HSE06 (partly with r²SCAN force constants) + T-matrix and Boltzmann transport predicts that substitutional bismuth on the silicon site in 4H-CSi (space group P63mc, hexagonal) (4H polytype, hexagonal (h) Si site, charge +1, no free-carrier scattering, 1e20 defects/cm³, averaged over directions) (remark: the same calculation in r2SCAN missed its lab check on dopants that give free carriers; the defect's scattering is probably a little low; from a small supercell, whose images affect the defect strongly) has a κ_lat at 300 K with the defect modeled as a pure force-constant perturbation of 348 W/m-K.

HSE06 on r²SCAN geometries gives a Zn atom (bonded to 4 O; 3.80 Å from the defect) at interstitial H (charge -1; as H on metal; nearest metals Zn at 1.6 Å, Zn at 1.7 Å, Zn at 3.2 Å, Zn at 3.2 Å and Zn at 3.2 Å) in amorphous Ga-Zn-O with Ga:Zn = 1:5 (remark: such values missed their lab check; a learned potential made the glass; usually not the lowest form at this charge) a ⁶⁷Zn quadrupole coupling C_Q (eQV_zz/h) of 22.5 MHz.